Simulation summary

orthorhombic ZnCd2SSe2 [No. 44] was studied in GGA-PBEsol, where its mean atomic volume equals 24.8 A^3/atom.
Within PBEsol+SOC, cubic Mn4NiCo3 [No. 229] is found to have a theoretical VBM–CBM gap of 0.00 eV.
tetragonal GaAgZn2Ba [No. 107] was studied in HSEsol, where its theoretical VBM–CBM gap equals 0.00 eV.
Within r²SCAN, NiAl2 [P-3m1] is found to have a mean atomic volume of 13.5 A^3/atom.
Within rev-vdW-DF2, rhombohedral InSc2BN4 [No. 160] is found to have a mean atomic volume of 10.3 A^3/atom.
Within HSE, tetragonal TaTiSi [No. 129] is found to have a mean atomic volume of 16.4 A^3/atom.
orthorhombic VO2At [No. 63] was studied in r2SCAN+D3(BJ), where its total magnetic moment per atom equals 0.24 μB/atom.
Within optB88-vdW, Ag2Al [P-62m] is found to have an E_form of -0.06 eV per atom.
trigonal Al2InAs2P [No. 156] was studied in SevenNet-0 (machine-learned potential) (remark: without LO-TO splitting), where its maximum zone-center phonon frequency (no LO-TO splitting) equals 338 cm^-1.
Within OFR2, cubic La4O [No. 221] is found to have a theoretical VBM–CBM gap of 0.00 eV.
NaAg2GaCl6 [R3] was studied in GGA-PBEsol, where its E_form equals -0.99 eV per atom.
tetragonal TiCaN2 [No. 122] was studied in HSE06+BSE, where its ground-state direct-exciton binding energy equals 0.325 eV, its E_X (lowest bright state) equals 3.498 eV and its refractive index n at 589 nm with electron-hole interaction equals 2.773.